| Crystal | Symmetry | System | Theory | Result |
|---|---|---|---|---|
| Mg₂C₃ | #12 | - | HSE06+BSE | binding energy of the lowest direct exciton 0.290 eV; energy of the lowest bright exciton 2.817 eV; refractive index at 589 nm with excitons 2.880 |
| BiInF₆ | #148 | - | PBEsol | static dielectric constant 7.9 |
| MnRu₂Sb | #166 | - | N12 | calculated band gap 0.00 eV |
| Ag₂TlBSe₄ | #82 | - | PET-OMAD-S (machine-learned potential) | lowest optical phonon at the zone centre (negative if imaginary) 29.74 cm⁻¹ |
| MgCd₂SeSTe | #8 | under biaxial strain of +1% in the (001) plane | r2SCAN | energy relative to the unstrained cell 1.003 meV/atom; mean in-plane stress, positive in tension 0.558 GPa |
| Cd₃HgZn₂Te₆ | #156 | external pressure of 1 GPa | PET-OMat-S (machine-learned potential) | lowest optical phonon at the zone centre (negative if imaginary) 16.65 cm⁻¹ |
| Sr4SbTe2Cl | I4/mmm | +1.2% biaxial strain in the (100) plane | TM | volume 36.1 Å³/atom |
| NbHfS4 | P-6m2 | - | rVV10 | lowest optical phonon at the zone centre (negative if imaginary) 21.00 cm⁻¹ |